First-principles data

transition-state theory on rev-vdW-DF2//r²SCAN+rVV10 predicts that bis(cyclopentadienyl)ruthenium adsorbed on a-SiO₂ (4.1 Si-CH₃/nm²) (lateral cell area 1.45 nm², under 10 Pa of gas) (remark: not checked against measurements; one patch of a glass that a learned potential made; the slab may have a lower form) has a log10(equilibrium coverage) of the molecularly adsorbed species at 250 °C, as a fraction of sites and with reactions neglected of -8.5.